Calculated properties

r2SCAN molecular dynamics predicts that the recoil ejection of N from the surface of amorphous Si₃N₄ bearing fluorine and NH in a rearranged geometry (11.16 eV primary knock-on atom N, 1.35 Å deeper than the outermost atom, 3 N–Si bonds to the slab, directed along the normal toward vacuum, 1.16 nm² cell, 0 K, one simulation) (remark: a learned potential made the glass) has a magnetic moment within the N's atomic spheres (at 4.48 fs) of 0.00 μB, a magnetic moment within the N's atomic spheres (at 9.86 fs) of 0.00 μB, a magnetic moment within the N's atomic spheres (at 17.83 fs) of 1.32 μB, a magnetic moment within the N's atomic spheres (at 28.33 fs) of 1.65 μB and a magnetic moment within the N's atomic spheres (at 44.83 fs) of 1.84 μB.